[LDA] face-centered cubic Ir, neutral H at an interstitial site, 36-atom supercell: DOS near E_F (about ±0.4 eV) = 0.952 states/eV per atom
[GGA-PBE] In4NSb3 (space group P-4m2): DOS near E_F (about ±0.4 eV) = 0.227 states/eV per atom
[LDA] Co3Ti3GeSi2 (space group No. 157): DOS near E_F (about ±0.4 eV) = 0.745 states/eV per atom
[LAK] AlZrB4 (space group No. 47), Cd on the Al site, biaxial ε_∥ = +1% in (001) ∥ {10-10}_hex of the parent lattice, 25% Cd-doped: DOS near E_F (about ±0.4 eV) = 0.152 states/eV per atom